DFT results

SevenNet-l3i5 (machine-learned potential) gives VPb2 in Fddd, No. 70 a bulk modulus B0 of 72 GPa.